Simulation summary

Q: What does DFT-r2SCAN give for the recoil ejection of N from the surface of TiN(100), initially bare, with N swapped for 3 Cl at 2.8 nm⁻² (N sitting 2.65 Å below the top atom, 4-fold coordinated to substrate Ti, kicked straight out along the normal, lateral cell area 0.71 nm², 0 K)?
A: The mean length of its N-Ti bonds to the surface before the kick is 2.04 angstrom, the Bader charge on the kicked N atom before the kick is -1.50 e and the average net atomic charge (Bader) per Ti atom bonded to it before the recoil is applied is 1.77 e.